r2SCAN+U shifted to the HSE06 gap run on Sc2HfVO6 (R3) finished: long-wavelength index of refraction = 2.11, electronic dielectric constant = 4.47, index of refraction n for 589 nm light = 2.20, long-wavelength birefringence = 0.060, birefringence at 589 nm = 0.075, reciprocal dispersive power = 13
r2SCAN shifted to the HSE06 gap run on SrCu3Zr4O12 (Im-3) finished: long-wavelength index of refraction = 2.07, electronic dielectric constant = 4.30, index of refraction n for 589 nm light = 2.12, reciprocal dispersive power = 29, direct absorption onset at α = 1 μm⁻¹ = 3.94 eV, calculated offset of the absorption onset above the band gap = 0.24 eV
r2SCAN shifted to the HSE06 gap run on Ag3B5O9 (P2_12_12_1) finished: long-wavelength index of refraction = 1.85, electronic dielectric constant = 3.42, index of refraction n for 589 nm light = 1.88, long-wavelength birefringence = 0.038, birefringence at 589 nm = 0.043, reciprocal dispersive power = 31
r2SCAN shifted to the HSE06 gap run on CaC2 (C2/m) finished: long-wavelength index of refraction = 1.93, electronic dielectric constant = 3.74, index of refraction n for 589 nm light = 1.99, long-wavelength birefringence = 0.312, birefringence at 589 nm = 0.357, reciprocal dispersive power = 23 [experiment: CaC2 (I4/mmm): size of the birefringence = 0.05 (at 589 nm); CaC2 (tetragonal, I4/mmm): refractive index = 1.75 (at 589 nm, 298 K)]
r2SCAN+rVV10 shifted to the HSE06 gap run on CaLaPTe (R3m) finished: long-wavelength index of refraction = 2.86, electronic dielectric constant = 8.18, index of refraction n for 589 nm light = 3.70, long-wavelength birefringence = 0.076, birefringence at 589 nm = 0.283, direct absorption onset at α = 1 μm⁻¹ = 2.05 eV
r2SCAN+rVV10 shifted to the HSE06 gap run on Rb2CeI4Cl2 (C2/m) finished: long-wavelength index of refraction = 2.02, electronic dielectric constant = 4.10, index of refraction n for 589 nm light = 2.50, long-wavelength birefringence = 0.199, birefringence at 589 nm = 0.733, direct absorption onset at α = 1 μm⁻¹ = 2.11 eV
r2SCAN+rVV10 shifted to the HSE06 gap run on Ba3FeUS6 (R-3c) finished: long-wavelength index of refraction = 2.34, electronic dielectric constant = 5.47, index of refraction n for 589 nm light = 2.49, long-wavelength birefringence = 0.213, birefringence at 589 nm = 0.337, direct absorption onset at α = 1 μm⁻¹ = 2.36 eV
r2SCAN+rVV10 shifted to the HSE06 gap run on C10H24Cl3CuN (P-1) finished: long-wavelength index of refraction = 1.65, electronic dielectric constant = 2.71, index of refraction n for 589 nm light = 1.68, long-wavelength birefringence = 0.102, birefringence at 589 nm = 0.137, reciprocal dispersive power = 22
r2SCAN shifted to the HSE06 gap run on NaLiNb2Se4 (P-3m1) finished: long-wavelength index of refraction = 3.43, electronic dielectric constant = 11.8, index of refraction n for 589 nm light = 4.81, long-wavelength birefringence = 0.808, birefringence at 589 nm = 1.721, direct absorption onset at α = 1 μm⁻¹ = 1.59 eV
r2SCAN+rVV10 shifted to the HSE06 gap run on Ga(NH3)F3 (Aem2) finished: long-wavelength index of refraction = 1.49, electronic dielectric constant = 2.22, index of refraction n for 589 nm light = 1.50, long-wavelength birefringence = 0.004, birefringence at 589 nm = 0.005, reciprocal dispersive power = 92
r2SCAN shifted to the HSE06 gap + spin-orbit coupling run on Bi14O20(SeO4) (P1) finished: long-wavelength index of refraction = 2.30, electronic dielectric constant = 5.27, index of refraction n for 589 nm light = 2.41, long-wavelength birefringence = 0.014, birefringence at 589 nm = 0.016, reciprocal dispersive power = 15
r2SCAN+U shifted to the HSE06 gap run on YCrWO6 (P-31c) finished: long-wavelength index of refraction = 2.12, electronic dielectric constant = 4.51, index of refraction n for 589 nm light = 2.19, long-wavelength birefringence = 0.093, birefringence at 589 nm = 0.102, reciprocal dispersive power = 24
r2SCAN shifted to the HSE06 gap + spin-orbit coupling run on PaOSI (R3m) finished: long-wavelength index of refraction = 2.84, electronic dielectric constant = 8.09, index of refraction n for 589 nm light = 3.23, long-wavelength birefringence = 0.232, birefringence at 589 nm = 0.204, direct absorption onset at α = 1 μm⁻¹ = 1.30 eV
r2SCAN shifted to the HSE06 gap run on SrIrF6 (P-1) finished: long-wavelength index of refraction = 1.68, electronic dielectric constant = 2.83, index of refraction n for 589 nm light = 1.76, long-wavelength birefringence = 0.095, birefringence at 589 nm = 0.149, direct absorption onset at α = 1 μm⁻¹ = 2.23 eV
r2SCAN+rVV10 shifted to the HSE06 gap run on Cd4MnS5 (R3m) finished: long-wavelength index of refraction = 2.28, electronic dielectric constant = 5.19, index of refraction n for 589 nm light = 2.43, long-wavelength birefringence = 0.014, birefringence at 589 nm = 0.027, direct absorption onset at α = 1 μm⁻¹ = 2.43 eV
r2SCAN shifted to the HSE06 gap + spin-orbit coupling run on BiScIn2O6 (R3) finished: long-wavelength index of refraction = 2.23, electronic dielectric constant = 4.95, index of refraction n for 589 nm light = 2.32, long-wavelength birefringence = 0.065, birefringence at 589 nm = 0.066, reciprocal dispersive power = 16
r2SCAN shifted to the HSE06 gap + spin-orbit coupling run on K3Tl4InBr8 (R-3m) finished: long-wavelength index of refraction = 2.03, electronic dielectric constant = 4.13, index of refraction n for 589 nm light = 2.16, long-wavelength birefringence = 0.007, birefringence at 589 nm = 0.008, direct absorption onset at α = 1 μm⁻¹ = 2.46 eV
r2SCAN shifted to the HSE06 gap run on BiPtSbO6 (P-31c) finished: long-wavelength index of refraction = 2.33, electronic dielectric constant = 5.44, index of refraction n for 589 nm light = 2.45, long-wavelength birefringence = 0.079, birefringence at 589 nm = 0.083, reciprocal dispersive power = 14
r2SCAN shifted to the HSE06 gap run on SiO2 (C2/c) finished: long-wavelength index of refraction = 1.47, electronic dielectric constant = 2.15, index of refraction n for 589 nm light = 1.47, long-wavelength birefringence = 0.006, birefringence at 589 nm = 0.006, reciprocal dispersive power = 91 [experiment: SiO2 (amorphous): refractive index = 1.46 (glass); SiO2 (quartz, P3121): size of the birefringence = 0.0091 (single crystal, at 589 nm, positive uniaxial); SiO2 (α-quartz, P3121): electronic permittivity = 2.4]
r2SCAN+rVV10 shifted to the HSE06 gap run on C8H8F4I2N2 (P2_1/c) finished: long-wavelength index of refraction = 1.70, electronic dielectric constant = 2.89, index of refraction n for 589 nm light = 1.73, long-wavelength birefringence = 0.324, birefringence at 589 nm = 0.355, reciprocal dispersive power = 36
r2SCAN shifted to the HSE06 gap run on Na2Cr2HfS6 (C2/m) finished: long-wavelength index of refraction = 2.55, electronic dielectric constant = 6.48, index of refraction n for 589 nm light = 2.80, long-wavelength birefringence = 0.338, birefringence at 589 nm = 0.511, direct absorption onset at α = 1 μm⁻¹ = 2.69 eV
r2SCAN+U+rVV10 shifted to the HSE06 gap run on NiPd(NH3)4(C2O4)2·4H2O (I222) finished: long-wavelength index of refraction = 1.59, electronic dielectric constant = 2.52, index of refraction n for 589 nm light = 1.60, long-wavelength birefringence = 0.170, birefringence at 589 nm = 0.182, reciprocal dispersive power = 48
r2SCAN+rVV10 shifted to the HSE06 gap run on AsPO4 (P2_1/m) finished: long-wavelength index of refraction = 1.81, electronic dielectric constant = 3.29, index of refraction n for 589 nm light = 1.84, long-wavelength birefringence = 0.162, birefringence at 589 nm = 0.176, reciprocal dispersive power = 44
r2SCAN shifted to the HSE06 gap run on Ra2SrNpO6 (P2_1/c) finished: long-wavelength index of refraction = 1.94, electronic dielectric constant = 3.76, index of refraction n for 589 nm light = 1.97, long-wavelength birefringence = 0.010, birefringence at 589 nm = 0.011, reciprocal dispersive power = 39
r2SCAN+rVV10 shifted to the HSE06 gap run on C8H9N3 (P2_1/c) finished: long-wavelength index of refraction = 1.82, electronic dielectric constant = 3.32, index of refraction n for 589 nm light = 1.89, long-wavelength birefringence = 0.208, birefringence at 589 nm = 0.226, reciprocal dispersive power = 16
r2SCAN shifted to the HSE06 gap run on CoInZrSe3 (Cmcm) finished: long-wavelength index of refraction = 3.73, electronic dielectric constant = 13.9, index of refraction n for 589 nm light = 4.04, long-wavelength birefringence = 0.603, birefringence at 589 nm = 0.301, direct absorption onset at α = 1 μm⁻¹ = 0.94 eV
r2SCAN+U shifted to the HSE06 gap run on CaVP4O12 (C2/c) finished: long-wavelength index of refraction = 1.60, electronic dielectric constant = 2.56, index of refraction n for 589 nm light = 1.61, long-wavelength birefringence = 0.019, birefringence at 589 nm = 0.020, reciprocal dispersive power = 69
r2SCAN+rVV10 shifted to the HSE06 gap run on C10H17N3O4 (P2_1) finished: long-wavelength index of refraction = 1.62, electronic dielectric constant = 2.63, index of refraction n for 589 nm light = 1.64, long-wavelength birefringence = 0.091, birefringence at 589 nm = 0.099, reciprocal dispersive power = 55
r2SCAN+U+rVV10 shifted to the HSE06 gap run on CsZnCrCl6 (P312) finished: long-wavelength index of refraction = 1.74, electronic dielectric constant = 3.02, index of refraction n for 589 nm light = 1.77, long-wavelength birefringence = 0.016, birefringence at 589 nm = 0.020, reciprocal dispersive power = 29
r2SCAN shifted to the HSE06 gap run on AgPH2S4 (P1) finished: long-wavelength index of refraction = 2.13, electronic dielectric constant = 4.52, index of refraction n for 589 nm light = 2.21, long-wavelength birefringence = 0.104, birefringence at 589 nm = 0.119, reciprocal dispersive power = 18
r2SCAN shifted to the HSE06 gap run on TbMoO4F (P2_1/c) finished: long-wavelength index of refraction = 1.95, electronic dielectric constant = 3.81, index of refraction n for 589 nm light = 1.99, long-wavelength birefringence = 0.065, birefringence at 589 nm = 0.071, reciprocal dispersive power = 32
r2SCAN+rVV10 shifted to the HSE06 gap run on C14H12InN5O8 (Aea2) finished: long-wavelength index of refraction = 1.69, electronic dielectric constant = 2.85, index of refraction n for 589 nm light = 1.72, long-wavelength birefringence = 0.036, birefringence at 589 nm = 0.037, reciprocal dispersive power = 30